Simulation summary

[DFT-r2SCAN] sodium barium silver hydride (NaBa2AgH6) (Fm-3m, cubic): effective mass of electrons = 0.54 mₑ
[r2SCAN+rVV10] potassium silver rhenium chloride (KAgReCl6) (P-31c, trigonal): effective mass of electrons = 9.00 mₑ
[r2SCAN+rVV10] sodium strontium scandium chloride (NaSrScCl6) (P-31c, trigonal): effective mass of electrons = 16.00 mₑ
[r2SCAN+rVV10] ordered SrBr1.5Cl0.5 (C2/m, monoclinic): effective mass of electrons = 0.42 mₑ